Calculated properties

SnSi4 (Cm), neutral O interstitial, 30-atom cell
functional: HSE06@PBE
calculated widest gap near the Fermi level: 1.061 eV
calculated gap between filled and empty levels: 1.061 eV